Simulation summary

| crystal | space group | case | method | remark | result |
|---|---|---|---|---|---|
| PbBi₂S₄ | R3̄m | -2% biaxial strain parallel to (0001) | HSE | - | computed band gap 1.41 eV |
| IrNTe | P2₁/c | - | PET-MAD-S 1.6 (machine-learned potential) | without LO-TO splitting | highest zone-center phonon 573 cm-1 |